Simulation summary

Iron at an interstitial site adjacent to substitutional gold in diamond cubic elemental silicon (charge -1, spin 2, about Cs symmetry, nucleus: Fe with 9 Si at 2.41 to 2.88 Å and 1 Au at 2.53 Å, part of the defect and with the most spin) was studied in r2SCAN on HSE06 geometries (remark: transition-metal guests' couplings missed their lab check; the ground state is unsure; the orbital term is left out, and may be large), where its ⁵⁷Fe isotropic HFC constant equals 1.16 MHz and its iron-57 axial hyperfine constant (A∥ − A_iso)/2 equals 1.04 MHz.

Iron replacing gallium adjacent to beryllium replacing gallium in wurtzite gallium mononitride (P63mc) (charge -1, spin 5/2, about C1 symmetry, nucleus: Fe with 4 N at 1.95 to 1.99 Å, part of the defect and with the most spin) was studied in HSE06 hybrid DFT (remark: transition-metal guests' couplings missed their lab check; the orbital term is left out, and may be large), where its ⁵⁷Fe isotropic HFC constant equals -15.1 MHz and its iron-57 axial hyperfine constant (A∥ − A_iso)/2 equals 0.06 MHz.